gas-phase reaction between VOCl3 and Si2H6 yielding the addition product V(SiH3O)(SiH3)Cl3 / CCSD(T)//ωB97X-D3(BJ) (remark: not checked against measurements; a species has a lower, rearranged form) / ΔH_r(T = 298 K): -21.3 kJ/mol
amorphous Si3N4 with 4.3 NH2 and 4.3 NH per nm², etch step (*N)2SiF2 + HF(g) + HF(g) → (*N)SiF3 + *NH + HF(g) (HF breaking the Si-N back bond, with a second HF as the proton's relay; once the site has reacted with 1 HF), at the Si that starts bonded to F at 1.59, F at 1.61, N at 1.73 and N at 1.75 Å, whose 1.73 Å bond breaks, 1.16 nm² cell / HSE06-D3(BJ)//r2SCAN+rVV10 (remark: r2SCAN+rVV10 missed its lab check on barriers; a higher saddle may lie on the way; its edge-sharing tetrahedra may be unusually reactive; one patch of a glass that a learned potential made; one site of one small amorphous model; the surface is metastable, as it has a lower form) / ΔE‡ measured from the separated reactants: 0.09 eV / activation energy of the reverse reaction starting from the adsorbed products: 0.92 eV
near-interface V_Ga at Al2SiO5/GaN(0001), Al2SiO5/GaN interface 1, gallium-polar (0001) orientation of the GaN, 3.5 Å into the GaN / HSE06 (remark: one site in one model; a metastable level; includes a wider rearrangement of the stack; this method missed its lab check) / Fermi level position above the GaN VBM where the stable charge state changes between +1 and 0: 2.31 eV
reaction Si2Cl6* → 2 SiCl3* on Si-terminated NbSi2(10-12) precovered with 5.2 Br per nm², surface cell area 1.53 nm² / harmonic transition-state theory on r2SCAN+rVV10//rev-vdW-DF2 (remark: the same calculation in rev-vdW-DF2 missed its lab check on clean surfaces' barriers; the barrier may be too low, as DFT didn't follow the whole path; may be too fast, as any rise to the separated fragments isn't counted) / decadic logarithm of the reactive sticking coefficient at 300 °C in the absence of blocking by the layer: -13.7
GaN(10-10), clean surface, gain peak (mostly the rock of CH3 bonded to N; the 2nd highest in wavenumber of 4 such) in the infrared difference spectrum (after less before, reacting groups only, field normal to the surface, 20 cm-1 line width) of the step Hf(NMe2)4 → Hf(NMe2)3* + NMe2*, cell area 1.0 nm² / r2SCAN+rVV10 (remark: not checked against measurements; the product may have lower forms) / infrared intensity per cell of a single line as high as the gain peak: 2.7 km/mol
amorphous In-Ga-Zn-O (In:Ga:Zn = 3:1:1), O atom (bonded to 2 In and 1 Zn; 3.89 Å from the defect) at an O vacancy holding two H (charge +2; as one H on metal and a hydroxyl; the missing O was bonded to 3 In and 1 Zn; nearest metals In at 2.1 Å, In at 2.2 Å, Zn at 2.7 Å, In at 2.7 Å and Zn at 2.9 Å) / HSE06 on r2SCAN geometries (remark: such values missed their lab check; a learned potential made the glass) / ¹⁷O C_Q: 6.19 MHz
monoclinic HfO2(001) on amorphous SiO2, Si atom (bonded to 3 O at 1.64 to 1.69 Å and 1 N at 1.67 Å; bonded to the added N; 0.6 Å into the amorphous SiO2 from the interface) at an O vacancy with added N (charge -1; 0.3 Å into the monoclinic HfO2 from the interface) in a stack / r2SCAN ΔSCF on HSE06 geometries (remark: atoms' shifts narrowly missed their lab check; one small model of the interface; the frozen core made Si's shifts 12% too large in test molecules) / Si 2p core-electron binding energy shift (ΔCEBE), zeroed at the interior average of the amorphous SiO2 film without the defect: -1.73 eV
the reaction SiI3N(C(CH3)(NCH(CH3)2))(CH(CH3)2)* → SiI2N(C(CH3)(NCH(CH3)2))(CH(CH3)2)* + I* on Ni/Si-terminated NiSi(010) (axes b < a < c) / RPBE//rev-vdW-DF2 (remark: the surface itself rearranges; a lower, chelated state may have been missed; may include a sideways shift of the top layer, which this method favours; the reactant is unbound in this method, so this means little) / activation barrier relative to the adsorbed reactant: 0.79 eV
the reaction SiBrCl2* → SiCl2* + Br* on Mo/Si-terminated tetragonal MoSi2(110) / harmonic transition-state theory on rev-vdW-DF2 (remark: this method missed its lab check on barriers) / log10 of the forward rate constant in s⁻¹ at 200 °C: 12.2 / log10 of the forward rate constant in s⁻¹ at 300 °C: 12.3 / log10 of the forward rate constant in s⁻¹ at 400 °C: 12.4 / log10(k_rev/s⁻¹) at 300 °C, per site at unit coverages: 11.1
amorphous In-Ga-Zn oxide (In:Ga:Zn = 1:1:2), O atom (bonded to 1 In, 1 Ga and 1 Zn; 3.59 Å from the defect) at interstitial H (charge +1; as a hydroxyl; nearest metals Ga at 2.4 Å, Zn at 2.5 Å, Ga at 2.7 Å, Zn at 2.8 Å and In at 2.9 Å) / LAK on r2SCAN geometries (remark: such values missed their lab check; a learned potential made the glass) / ¹⁷O C_Q: 4.49 MHz
outward diffusive transport of N at the mixed Al–Ru termination of RuAl(110), N areal density 1.3 nm⁻², from the energetically preferred site 2.15–4.3 Å below the surface to that in the top 2.15 Å / BEEF-vdW on rescaled rev-vdW-DF2 geometries (remark: not checked against measurements) / overall activation energy (no ZPE): 1.33 eV
beta-Ga2O3 (C2/m), Li on Ga's site next to Sn on Ga's site, charge +1, spin 1, on the Ga site with 4 O at a mean 1.84 Å and the Ga site with 6 O at a mean 2.00 Å, about Cs symmetry, nucleus: Ga with 6 O at 1.93 to 2.07 Å, 2.01 Å from the atom with the most spin, mean of 2 alike / PBEsol on HSE06 geometries / ⁶⁹Ga quadrupolar coupling constant C_Q: 10.9 MHz / site spin magnetisation (Voronoi-cell integration): -0.005 electrons